Simulation summary

According to HLE16, ZrMgSi₂O₇ [C2, No. 5] has a mean clamped-ion dielectric constant of 2.982 and a mean long-wavelength refractive index of 1.727.
According to AK13, Al₂Au₂SeS₃ [C2, No. 5] has a mean clamped-ion dielectric constant of 6.181 and a mean long-wavelength refractive index of 2.486.
According to HLE16, YLuIn2O6 [P-3m1] has a mean clamped-ion dielectric constant of 3.527, a mean long-wavelength refractive index of 1.878 and an optical birefringence (extraordinary minus ordinary) of -0.017.
At the r2SCAN meta-GGA level, PdKCsSi₂ [P6̄m2, No. 187] (remark: doubtful) shows a mean clamped-ion dielectric constant of 7.937 and a mean long-wavelength refractive index of 2.817.